According to PBEsol, L12 AgCu3 (#221) (remark: doubtful) has an average v_F of 8.432 10⁵ m/s.
At the LDA level, TaB (Cmcm) (remark: doubtful) shows an average v_F of 6.025 10⁵ m/s.
According to PBEsol, Zn3Al (P4/mmm) (remark: doubtful) has an average v_F of 11.72 10⁵ m/s.
According to r2SCAN, intermetallic V2WRh (#123) (remark: doubtful) has an average v_F of 2.542 10⁵ m/s.
At the HISS+SOC level, intermetallic Ag2Sn (#139) (remark: doubtful) shows an average v_F of 11.87 10⁵ m/s.
According to HSE06, intermetallic MgNbPt2 (#123) (remark: doubtful) has an average v_F of 7.217 10⁵ m/s.
According to r2SCAN, intermetallic YScRuAg (#99) (remark: doubtful) has an average v_F of 4.714 10⁵ m/s.
According to r2SCAN+SOC, intermetallic Sc2PdAu (#123) has an average v_F of 5.746 10⁵ m/s.
At the PBEsol level, intermetallic Ca2NiCu (#160) (remark: doubtful) shows an average v_F of 3.932 10⁵ m/s.
According to WC+SOC, intermetallic HfZr2Ag (#123) (remark: doubtful) has an average v_F of 2.471 10⁵ m/s.
According to LDA, BaPt3 (R-3m) (remark: doubtful) has an average v_F of 5.621 10⁵ m/s.
At the HISS level, AsTe2 (#164) (remark: doubtful) shows an average v_F of 10.71 10⁵ m/s.